First-principles data

formula, system, method, remark, result
R-type InSe bilayer shifted halfway from AbbA BccB to AbbA CaaC stacking, "out-of-plane pressure of 4 GPa, stacking labeled bottom to top, anions in uppercase", r2SCAN+rVV10, not checked against measurements, energy (enthalpy) relative to AbbA BccB stacking 63.75 meV per unit cell; interlayer spacing between the facing atomic planes 2.778 Å
bare (100)-oriented copper surface, "ordered monolayer of the alkyne C10H18 (R-C≡CH → RCC* + ½ H2, R = octyl), surface density 3.94 molecules per nm², 1 in each cell", rev-vdW-DF2, not checked against measurements, "reaction energy per molecule (from the uncoated surface and the gas, negative if favourable) -1.68 eV; reaction energy per area (from the uncoated surface and the gas, negative if favourable) -6.6 eV/nm²; work function of the uncoated surface 4.86 eV"
excess oxygen atom in a-TaC, "most favorable site in a single supercell, 2.03, 2.12, 2.12 and 2.36 Å from nearby Ta atoms, zero-point energy not included", PBEsol on rescaled r2SCAN geometries, not checked against measurements; a learned potential made the glass, "solution energy at the most stable site (per atom, from triplet O2 gas) -3.61 eV"
single Br dopant replacing a host atom 0.3 Å under the Ru(10-11) surface, Br shifts off the site during geometry optimization, RPBE on rescaled rev-vdW-DF2 geometries, the same calculation in rev-vdW-DF2 missed its lab check on pure metals, "substitution energy (Br taken from gaseous HBr minus ½ H2, Ru returned to solid Ru) -0.36 eV; segregation energy (from the like site 4.4 Å deep, negative if this site is favored) -5.09 eV"
the 180° domain wall on (010) in polar orthorhombic (Pca21) Hf0.5Zr0.5O2, "with the tetragonal pattern reversed and the polar layers in register, which is locally Pbca, cations ordered in planes that alternate along c, at -3% biaxial strain across the polar axis", HSE06 on r2SCAN+rVV10 geometries, not checked against measurements, "calculated band gap (of a single domain, on the supercell's k-mesh) 5.62 eV; calculated band gap (with the walls, on the supercell's k-mesh) 5.61 eV; valence band edge relative to a single domain's -0.02 eV; conduction band edge relative to a single domain's -0.02 eV"
wurtzite AlN, O interstitial (O_i), DD-RSH-CAM, a lower state may be missing; this method missed its lab check, transition level above valence band (+1/0) 1.82 eV; transition level below conduction band (+1/0) 4.57 eV; transition level above valence band (0/-2) 3.93 eV; transition level below conduction band (0/-2) 2.47 eV
amorphous indium gallium zinc oxide with an atomic ratio of In:Ga:Zn = 1:2:1, "Ga atom (bonded to 4 O; 3.46 Å from the defect) at interstitial H (charge -1; as H on metal; nearest metals Zn at 1.7 Å, Ga at 1.9 Å, Zn at 2.6 Å, Ga at 2.9 Å and In at 3.0 Å)", HSE06 on r2SCAN geometries, "such values missed their lab check; a learned potential made the glass; usually not the lowest form at this charge; includes a lasting rearrangement of the glass; the sign means little, as η is near 1", quadrupole coupling C_Q of ⁷¹Ga -14.7 MHz
added Mo atom in a-Si4O5N2, "charge state 0, averaged over the lowest-energy site in each cell", DFT-r2SCAN, this method missed its lab check; a learned potential made the glass, distance from Mo to its nearest atom 2.09 Å
pair of neutral Sn and Tl atoms in vacuum, "lowest-energy state found, classical scattering from the repulsive branch, as a function of c.m. collision energy", scalar-relativistic ωB97M-V, not checked against measurements, momentum-transfer cross section (at 100 eV) 5.88 Å²; momentum-transfer cross section (at 300 eV) 3.91 Å²; momentum-transfer cross section (at 1000 eV) 2.27 Å²; momentum-transfer cross section (at 3000 eV) 1.27 Å²
an N dangling bond (backed by two Si) near the interface of Si3N4 on Si(001), "0.1 Å into the Si from interface 2, total charge +1, reaction: N-H → bare N + H in a nearby bond", r2SCAN + harmonic transition-state theory, "one path at one site in one model; a carrier stays in the bands, so the reacting atoms have another charge; only H's modes are counted; no tunnelling; not checked against measurements", "kinetic isotope effect on the forward rate, hydrogen over deuterium (at 125 °C) 3.8; kinetic isotope effect on the forward rate, hydrogen over deuterium (at 400 °C) 2.4"
clean TiN (100) facet, "reaction MoCl5 → MoCl4* + Cl* at a full inhibitor layer of butylamine (bound by BuNH2 → C4H10N* + ½ H2; 5.6 per nm²), 1.78 nm² of surface per supercell", optB88-vdW//r2SCAN+rVV10, "not checked against measurements; from a constrained structure, not a true saddle", "transition-state energy (relative to the separated reactants) -0.87 eV; shift of the transition-state energy by the inhibitor (inhibited less uninhibited surface, each at its best site) 4.19 eV"
diamond cubic Si, "Co interstitial (Co_i), lowest-energy structure taken separately for each charge", DFT-HSE06, the spin is unsure, isotropic principal value of the elastic dipole (positive if it expands the crystal) (charge 0) 3.6 eV
non-crystalline InGaZnO4 formed by cooling at 270 kelvin per picosecond, "O atom (bonded to 3 In and 1 Zn; to 2 In, 1 Ga and 1 Zn without the defect; 2.38 Å from the defect) at an O vacancy holding two H (charge +2; as one H on metal and a hydroxyl; the missing O was bonded to 3 Zn; nearest metals Zn at 1.8 Å, Zn at 2.2 Å, Zn at 2.5 Å, Zn at 3.2 Å and In at 3.7 Å)", DFT-r2SCAN, such values missed their lab check; a learned potential made the glass, quadrupole coupling C_Q of ¹⁷O 3.94 MHz; field-gradient asymmetry η 0.35
layered hexagonal (held flat) GaN with B on 4.17% of the cation sites, "clamped to the wurtzite phase's (0001) plane at +2% biaxial strain, one quasi-random Ga46B2N48 cell", r2SCAN+rVV10, not checked against measurements, energy relative to the wurtzite film 456.8 meV per formula unit
α-Sb2Te3, "Sn substituting for Te (Sn_Te), Wyckoff position 6c, coordinated by 3 Sb at an average distance of 3.00 Å", r2SCAN+rVV10, -, "distance from the Sn atom to its nearest neighbour, Sb (charge -2) 2.96 Å; displacement of the Sn atom from the lattice site (charge -2) 0.48 Å"
amorphous In-Ga mixed oxide with a molar In-to-Ga ratio of 3:1, "H atom (neighbours Ga at 1.76 Å (which has 2 O), In at 2.05 Å (5 O); nearest O at 2.72 and 2.77 Å) at an O vacancy holding one H (charge -1; as H on metal; the missing O was bonded to 3 In and 1 Ga; nearest metals In at 2.1 Å, Ga at 2.2 Å, In at 2.5 Å, In at 2.7 Å and In at 3.7 Å)", DFT-r2SCAN, "such values missed their lab check, which had only other elements; a learned potential made the glass; it may ionize in a larger cell; metals trap two of the electrons, and in HSE06 such forms are almost never as stable as charge +1", quadrupole coupling C_Q of ²H 0.052 MHz; field-gradient asymmetry η 0.11